Task: estimate the PET-MAD-S 1.6+D3(BJ) (machine-learned potential) result for a sheet of BiSb3Se2Te4 (both in-plane lattice constants changed by +1%).
Answer: strain energy Es 1.289 meV/atom and average in-plane stress σ2D (+ tensile, − compressive) 0.674 N/m

Q: What does PET-MAD-S 1.6 (machine-learned potential) give for Rb2AgSbCl6 [Fm-3m] (+2.4% biaxial strain in the (111) plane)?
A: The strain energy Es is 3.396 meV/atom and the mean in-plane stress σ∥ (positive = tensile) is 0.738 GPa.

Q: What does DFT-LDA give for Ge2SiN4 [P21/m] (+2% biaxial strain in the (001) plane) (remark: doubtful)?
A: The strain energy Es is 10.84 meV/atom.

Task: estimate the SevenNet-l3i5 (machine-learned potential) result for hexagonal RuCo5Cu [P-6m2] (+2.4% [0001]/[1-100] shear strain).
Answer: strain energy Es 1.406 meV/atom and σ_shear 1.599 GPa